{"formula": "α-cristobalite SiO₂(101) surface with 4.9 single silanol groups/nm²", "case": "reaction O-Zr(C5H5)(NMe2)2* + H2 → O-ZrH(C5H5)(NMe2)* + HNMe2 (co-reactant's ligand exchange; following O-H* + ZrCp(NMe2)3 → O-Zr(C5H5)(NMe2)2* + HNMe2; the grafted Zr is bonded to one O of the surface), 1.63 nm² cell", "xc": "r²SCAN+rVV10", "vacuum-referenced highest occupied level of the unreacted slab [eV]": -5.35, "energy of the slab's lowest unoccupied state relative to the vacuum level before reaction [eV]": -1.30, "change in the slab's outward dipole per supercell on going from the initial surface to the saddle point [e Å]": 0.00, "Hirshfeld charge Q_Hirsh (reacting Zr, TS) [e]": 0.96}
{"formula": "polar orthorhombic hafnium(IV) oxide", "sg": "Pca2₁, #29", "case": "In at the Hf position (In(Hf)), charge +1, spin 1, about C1 symmetry, nucleus: Hf with 7 O at 2.04 to 2.21 Å, 2.18 Å from the atom with the most spin", "xc": "DD-PBE0 on HSE06 geometries", "remark": "a lower, rearranged state exists; the electron may be partly the host's own; the isotropic part lacks core polarization", "Hf-177 isotropic HFCC [MHz]": -9.52, "¹⁷⁷Hf anisotropic hyperfine parameter b (A∥ = a + 2b) [MHz]": -0.33}